{"formula": "BaAg₄PbS₄", "sg": "P3̄m1", "xc": "an optimally tuned hybrid (PBE-based, with a spin-orbit correction)", "calculated difference between the minimum direct gap and the fundamental gap with the optimally tuned hybrid functional [eV]": 0.06}